DFT results

cubic MgCu2 (space group Fd-3m), neutral magnesium vacancy, 24-atom cell / DFT (PBE) / density of states within about 0.4 eV of the Fermi level 0.360 states/eV per atom
Mg2PdAg (space group Cmmm), under +1.2% of biaxial strain in the (110) plane / DFT (PBE) / density of states within about 0.4 eV of the Fermi level 0.354 states/eV per atom
cubic CoRu3 (space group Pm-3m) / r2SCAN meta-GGA / density of states within about 0.4 eV of the Fermi level 1.097 states/eV per atom
tetragonal Fe4AsP (space group P4mm), zinc substitutional on arsenic, 25% Zn / rev-vdW-DF2 (remark: not the ground state) / density of states within about 0.4 eV of the Fermi level 1.015 states/eV per atom / spin polarisation near the Fermi level -57.94 % / net spin moment of the cell 25.77 μB / largest spin moment on one atom 2.128 μB
tetragonal BaTi2As2O (space group P4/mmm), neutral interstitial titanium, 24-atom cell / MS2 / density of states within about 0.4 eV of the Fermi level 0.629 states/eV per atom
CoNiCu2 (space group I-4m2), Fe substituting for Co, 20% Fe / r2SCAN meta-GGA / density of states within about 0.4 eV of the Fermi level 0.709 states/eV per atom / spin polarisation near the Fermi level -58.65 % / net spin moment of the cell 12.87 μB / largest spin moment on one atom 3.133 μB
LiTi2O4 spinel, boron substitutional on oxygen, 12.5% B / r2SCAN meta-GGA / density of states within about 0.4 eV of the Fermi level 0.314 states/eV per atom
Ti2CN (space group R-3m) / DFT-LDA / density of states within about 0.4 eV of the Fermi level 0.306 states/eV per atom
NiCu2 (space group Immm) / DFT-LDA (remark: doubtful) / density of states within about 0.4 eV of the Fermi level 0.777 states/eV per atom
NiAs-type PtSn, gold substitutional on platinum, 1 in 16 / DFT (PBEsol) / density of states within about 0.4 eV of the Fermi level 0.367 states/eV per atom
hexagonal Ta3Nb2WC6 (space group P-62m) / DFT-LDA / density of states within about 0.4 eV of the Fermi level 0.680 states/eV per atom / energy of mixing from TaNbC2 and TaWC2 in the P-6m2 structure 12.68 meV/atom
trigonal Pt5S2Se8 (space group P-3m1), chlorine substitutional on selenium (site 2 of 4), 1 in 32 / rev-vdW-DF2 / density of states within about 0.4 eV of the Fermi level 0.254 states/eV per atom
Ti2TaAlC2 (space group P63/mmc) / r²SCAN+rVV10 / density of states within about 0.4 eV of the Fermi level 0.329 states/eV per atom
Pu2C3-type lanthanum sesquicarbide, neutral lanthanum vacancy, 40-atom cell / DFT (PBE) / density of states within about 0.4 eV of the Fermi level 0.509 states/eV per atom
GdYSb2 (space group R-3m), neutral Y vacancy, 28-atom cell / DFT (PBE) / density of states within about 0.4 eV of the Fermi level 0.443 states/eV per atom / spin polarisation near the Fermi level -14.42 % / net spin moment of the cell 48.28 μB / largest spin moment on one atom 6.956 μB
PtNi2 (space group P-3m1), under -3% of biaxial strain in the (0001) plane ({111} on the underlying cubic axes) / DFT-LDA / density of states within about 0.4 eV of the Fermi level 1.450 states/eV per atom / spin polarisation near the Fermi level -57.38 % / largest spin moment on one atom 0.693 μB